Crystal; Space group; Case; Method; Remark; Result
RbInP; C2/m; (010) surface, 10.4 Å film; r²SCAN; -; specific surface energy 0.50 J/m2
ZrWCoSi2(100) surface; I-4m2; 3.7 Å slab; HSE06; -; max. atomic spin moment m_s 1.603 Bohr magnetons
MgAuAg3; Cmcm; -; PBEsol+D3(BJ); -; calculated bandgap energy 0.00 eV
K2CuNbSe4(010) surface; Fddd; 10.0 Å slab; BEEF-vdW; doubtful: it includes the strain energy of another functional's geometry; specific surface energy 0.30 J/m2
Ni2AlP(010) surface; P2_1/c; 13.6 Å slab; HISS; -; DOS near E_F (about ±0.2 eV) 0.245 states/eV per atom
RuRh2Co(11-20) surface; R-3m; 6.6 Å slab; r²SCAN; doubtful; work function φ 4.42 eV
Bi2O2Se; I4/mmm; niobium atom occupying a bismuth lattice site, 1 in every 10 substituted; r²SCAN; -; cell spin magnetic moment 1.926 Bohr magnetons
Sc2TiB6; P-31m; hafnium atom occupying a scandium lattice site, 1 in every 12 substituted; MS0; -; DOS near E_F (about ±0.4 eV) 0.243 states/eV per atom
Cd5SeTe4; I-4m2; (100) surface, 4.5 Å film; PBEsol+D3; -; EA 3.52 eV
ZrTiSe4; C2/m; sheet, 1 layer; mBEEF; -; ionization energy 5.86 eV
CdSnSb2; -; thin (110)-oriented layer, approx. thickness 14 Å, Bi instead of the outermost Sb; HSE06; -; ionization energy 4.68 eV
Na2AgAsS4; Pmn2_1; -; LDA; doubtful: it includes the strain energy of another functional's geometry; mixing energy relative to Ag3AsS4 and Na3AsS4 in the Pmn21 structure 2.720 meV per atom